## ordered Ga<sub>0.5</sub>Al<sub>0.5</sub>N in P2/m
DFT (PBEsol) results
minimum nearest-neighbour distance for Ga: 2.077 angstrom